GaSc₂N₃ [Imm2] / r2SCAN / median energy of the optical transitions: 6.175 eV
CaLaGaPb [Amm2] / HSE06 (remark: without LO-TO splitting) / highest zone-center phonon: 170 cm-1
K₂AcBiSe₄ [P2/m] / LAK / calculated band gap: 2.21 eV
ordered Au₄AgIn₀.₅Ga₀.₅ [C2/m], Immm-ordered / HSE06 / calculated band gap: 0.00 eV
Zr₂PdAuGa₂ [P-3m1], P-3m1-type order, 38% pairs of dissimilar atoms / HSE06 / calculated band gap: 0.00 eV
Fe₂Pt₂PdNi₂ [C2/m], -0.5% uniaxial strain parallel to [001] / PBEsol / density of states within about 0.2 eV of the Fermi level: 0.912 states/eV per atom / spin polarisation near the Fermi level: -49.39 % / largest spin moment on one atom: 2.848 μB / energy relative to the unstrained cell: 0.202 meV/atom / uniaxial stress, positive in tension: -0.929 GPa
NaCa2BiO5 [Immm] / AM05 (remark: doubtful) / hole mass (harmonic mean over directions): 2.050 m_e
Mn6ZnGe [P-6m2] / HSE06 / magnetic moment: 2.51 μB/atom